Calculated properties

When KBa$_2$Pt (P-3m1, #164) is calculated with r²SCAN+rVV10, the crystallographic density D$_x$ is 4.10 g/cm3, the E$_{hull}$ (compound itself excluded from the hull) is 8 meV atom⁻¹, the E$_{coh}$ is 3.35 eV/atom and the N(E$_F$) is 0.58 per eV per atom.

When the (001) surface of Fe5Ga2Si (C2/m) is calculated with r²SCAN, the surface energy γ is 1.57 J/m².

When Zn8Fe4SbO4(PO4)7 (P1) is calculated with r²SCAN+U (remark: the magnetic order is undecided), the highest magnetic moment on any atom is 3.52 Bohr magnetons, the magnetisation μ$_{0M}$ is 0.29 T and the energy of the lowest non-ferromagnetic order relative to the ferromagnetic state is 0.0 meV per magnetic atom.

We ran r²SCAN on a (1 0 0) slab of ZrSnO$_4$ (Cmmm, #65) (remark: with the H2O split) and found that its ΔE$_{ads}$ of H$_2$O is -1.71 eV.

When the (112) surface of YPS4 (I41/acd) (slab: large) is calculated with the study of adsorption in HSE06+D4 (starting from r²SCAN+rVV10's structures), the CO adsorption energy (HSE06+D4) is -0.68 eV.

We ran r²SCAN on Y$_8$GaAl$_7$O$_{24}$ (P-1, #2) and found that its magnetization M is 0.00 Bohr magnetons per atom.

We ran HSE06 on IrVSb4C6O6F26 (P1) and found that its computed energy gap is 3.37 eV.

When Ni4InSb (Cmcm) is calculated with r²SCAN, the bulk elastic modulus is 154 GPa.

When U$_2$Pt$_3$Al (P6$_3$/mmc, #194) is calculated with r²SCAN, the formation energy is -0.94 eV/atom.

When Na$_2$InAlS$_4$ (I-4, #82) is calculated with r²SCAN+rVV10, the magnetization M is 0.00 Bohr magnetons per atom.

When SrHf$_4$N$_6$ (Cmcm, #63) is calculated with r²SCAN, the electronic contribution to the dielectric constant from r2SCAN is 8.42.

When Mn$_6$AlGe (C2/m, #12) is calculated with r²SCAN, the shear modulus is 58 GPa and the E-modulus is 139 GPa.

When a (1 1 1) slab of Mn$_2$Ge$_3$O$_8$ (C2/m, #12) is calculated with r²SCAN+U, the surface energy γ is 1.03 J/m².

When Cd$_2$GeSe$_4$ (I-4, #82) is calculated with HSE06, the computed energy gap is 1.91 eV.

We ran r²SCAN on the (10-11) surface of MnRuAs (P-62m) and found that its surface energy γ is 1.42 J/m².

When KCu$_4$Sb$_2$ (R-3m, #166) is calculated with r²SCAN, the crystallographic density D$_x$ is 6.17 g/cm3, the E$_{hull}$ (compound itself excluded from the hull) is 6 meV atom⁻¹, the E$_{coh}$ is 3.24 eV/atom and the N(E$_F$) is 0.24 per eV per atom.